DFT results

- Tl₂Ga₂SeS₃ (C2/c, No. 15): r²SCAN density 5.76 g/cc, decomposition energy (negative if stable) 10 meV atom⁻¹, cohesive energy 3.40 eV atom⁻¹
- Cs7Sc15S18 (R-3): r²SCAN+rVV10 density 2.81 g/cc, decomposition energy (negative if stable) 59 meV atom⁻¹, cohesive energy 4.96 eV atom⁻¹, density of states at the Fermi energy 0.46 per eV per atom
- Gd₃GaO₆ (Cmc2₁, No. 36): r²SCAN density 7.64 g/cc, decomposition energy (negative if stable) -9 meV atom⁻¹, cohesive energy 6.54 eV atom⁻¹
- (NO₂)SbF₆ (Cmmm, No. 65): r²SCAN+rVV10 density 3.62 g/cc, decomposition energy (negative if stable) -78 meV atom⁻¹, cohesive energy 3.62 eV atom⁻¹